Computed values

[r2SCAN] BeLaN3Pu (space group P-1, triclinic): mean Bader charge (La) = 1.91 e, mean Bader charge (Be) = 1.68 e, mean Bader charge (Pu) = 2.03 e, mean Bader charge (N) = -1.87 e
[r2SCAN] MnSc4Zn3 (space group P4/mmm, tetragonal): mean Bader charge (Sc) = 1.41 e, mean Bader charge (Mn) = -1.32 e, mean Bader charge (Zn) = -1.43 e
[r2SCAN] Tl2SeCl2F4 (space group I4/mmm): mean Bader charge (Tl) = 0.86 e, mean Bader charge (Se) = 1.99 e, mean Bader charge (Cl) = -0.48 e, mean Bader charge (F) = -0.69 e
[r2SCAN] Pd2Si2Sm (space group I4/mmm, tetragonal): mean Bader charge (Sm) = 1.64 e, mean Bader charge (Pd) = -0.81 e, mean Bader charge (Si) = -0.01 e
[r2SCAN] Ba3Ni2P4 (space group C2/m): mean Bader charge (Ba) = 1.27 e, mean Bader charge (Ni) = 0.02 e, mean Bader charge (P) = -0.96 e
[r2SCAN] Fe3Ta (space group Fm-3m, cubic): mean Bader charge (Ta) = 0.92 e, mean Bader charge (Fe) = -0.31 e
[r2SCAN] CaGdCuSe2S (space group Cmcm): mean Bader charge (Ca) = 1.54 e, mean Bader charge (Gd) = 1.84 e, mean Bader charge (Cu) = 0.33 e, mean Bader charge (Se) = -1.21 e, mean Bader charge (S) = -1.28 e
[r2SCAN] MnNb3 (space group Cmcm, orthorhombic): mean Bader charge (Nb) = 0.13 e, mean Bader charge (Mn) = -0.39 e